Na2Sc2Si3O10 in P-1
functional: DFT (r2SCAN)
ΔHf: -3.13 eV atom⁻¹

cubic RhPdIn2 in Fm-3m
functional: DFT (r2SCAN)
ΔHf: -0.51 eV atom⁻¹

rock-salt CsBr in Fm-3m
functional: r2SCAN+rVV10
computed smallest valence-to-conduction band separation at the same k-point: 4.87 eV
lab value: CsBr (Pm-3m): band gap = 7.3 eV

Tl in the Cu matrix at 245 °C
functional: DFT (PBEsol)
Eb(solute–vacancy): 0.407 eV
solute-induced relaxation volume: 11.5 Å^3

beryllium-doped BAs containing 10 mol% BP, with a dopant concentration of 10^18.92 cm⁻³, after growth in 10^−3 bar of hydrogen at 900 °C and anion share 0.5 followed by annealing at 575 °C
functional: VASP (PBEsol with hybrid band edges)
remark: in holes, at the solubility limit
log10 doping limit (cm⁻³): 19.13

hexagonal LaNiGe in P-6m2
functional: DFT (r2SCAN)
volume: 21.3 Å3/atom

InP with 10^15.4 zinc dopant atoms per cubic centimetre, synthesized at 480 °C with the anion share set to 0.8
functional: our DFT code (r2SCAN)
log10 of the hole concentration in cm⁻³: 15.40
acceptor ionization energy EA: 0.0331 eV
log10 of the solubility limit in cm⁻³: 17.74
chemical potential excess over saturation: -0.498 eV

rhombohedral Er2Ni2I in R-3m
functional: DFT (r2SCAN)
ΔHf: -0.73 eV atom⁻¹

tetragonal BaIr2B2 in I4/mmm
functional: DFT (r2SCAN)
ΔHf: -0.60 eV atom⁻¹

β-HfNI
functional: r2SCAN+rVV10
volume: 20.6 Å3/atom

zeolitic SiO2 (IZA code LAU) under 6 bar at 250 K, Kr alone
functional: VASP (PBE-TS)
barrier for diffusion through the framework: 7.49 RT
log10(KH [mmol g⁻¹ bar⁻¹]): 2.11

Si: the Si(001) surface with 2 C and 1 O added, structure 813bdd
functional: our DFT code (PBEsol)
energy relative to the initial configuration: -0.51 eV

trigonal In2Ti4N3 in P-3m1
functional: DFT (r2SCAN)
magnetization M: 0.00 Bohr magnetons per atom

orthorhombic ZnSO4 in Cmcm
functional: hybrid DFT (HSE06)
computed bandgap energy: 5.89 eV

monoclinic Cs2SnO2 in P21/c
functional: hybrid DFT (HSE06)
computed smallest valence-to-conduction band separation at the same k-point: 2.81 eV

orthorhombic BiSb3Se6 in Pmc21
functional: r2SCAN+rVV10
ρ_calc: 6.24 g/cm^3
decomposition energy (negative if stable): 5 meV/atom
cohesive energy of the solid: 3.04 eV atom⁻¹